* MgCd2Te3 (P21, no. 4), neutral Cd vacancy (site 1 of 2), 24-atom cell, μ_i = μ_i(pure element): r2SCAN defect formation energy 3.18 eV
* Ni2AlO4 (I41/amd, no. 141), neutral Ni vacancy, 28-atom cell, μ_i = μ_i(pure element): HSE06 (remark: doubtful: it includes the strain energy of another functional's geometry) defect formation energy 4.26 eV
* Cd3ZnSTe3 (Amm2, no. 38), neutral Te vacancy (next to 3 Cd and 1 Zn), 32-atom cell, μ_i = μ_i(pure element): BLYP (remark: doubtful: it includes the strain energy of another functional's geometry) defect formation energy 1.05 eV
* Ta5VCN5 (P3m1, no. 156), neutral C vacancy, 48-atom cell, μ_i = μ_i(pure element): OFR2 (remark: doubtful: it includes the strain energy of another functional's geometry) defect formation energy 2.04 eV
* ZrPtAl (P-62c, no. 190), neutral Zr-on-Pt antisite defect (next to 6 Al and 3 Zr), 36-atom cell, μ_i = μ_i(pure element): HSE06 (remark: doubtful: it includes the strain energy of another functional's geometry) defect formation energy 4.44 eV
* Cs2Sr2AsSb (P4mm, no. 99), neutral Sr-on-Cs antisite defect (14-fold site), 24-atom cell, μ_i = μ_i(pure element): AM05 (remark: doubtful: it includes the strain energy of another functional's geometry) defect formation energy 1.13 eV
* Ir2Al3 (P-3m1), neutral Ir vacancy, 45-atom cell, Al-rich: HSE06 (remark: doubtful: it includes the strain energy of another functional's geometry) defect formation energy -0.75 eV
* Nb4B2SnGe (P-6m2, no. 187), neutral interstitial O, 32-atom cell, μ_i = μ_i(pure element): MS0 (remark: doubtful: it includes the strain energy of another functional's geometry) defect formation energy -1.35 eV
* In3Al4P4Sb3 (R3m, no. 160), neutral Al vacancy (site 2 of 4), 42-atom cell, μ_i = μ_i(pure element): r2SCAN defect formation energy 1.39 eV
* Pd7Ag5 (Pmm2), neutral Ag vacancy (next to 6 Ag and 6 Pd), 36-atom cell, Pd-rich: HSE06 (remark: doubtful: it includes the strain energy of another functional's geometry) defect formation energy 1.04 eV
* SrTaIr2Al (I-4m2, no. 119), neutral Al-on-Ir antisite defect, 25-atom cell, μ_i = μ_i(pure element): PET-MAD-S 1.6 (machine-learned potential) defect formation energy 1.79 eV
* AuAgCu2 (Pmmm, no. 47), neutral Ag-on-Cu antisite defect, 32-atom cell, μ_i = μ_i(pure element): r2SCAN+SOC (remark: doubtful: it includes the strain energy of another functional's geometry) defect formation energy 0.10 eV